Calculated properties

compound & space group & system & theory & remark & result \\
\hline
HP2-SiS2 & - & cobalt substituting for silicon (Co_Si) (site 3 of 3), 1 in 12 & PBEsol+SOC & - & cell spin magnetic moment 2.967 Bohr magnetons; largest local magnetic moment (spin contribution) 1.833 Bohr magnetons; largest magnitude of the atomic orbital moment μ_L 0.061 Bohr magnetons \\
LaNiGe2 & Pnma & (001) surface, 5.2 Å film & DFT-LDA & doubtful & electronic density of states near the Fermi level (within about 0.2 eV) 0.568 states/eV per atom \\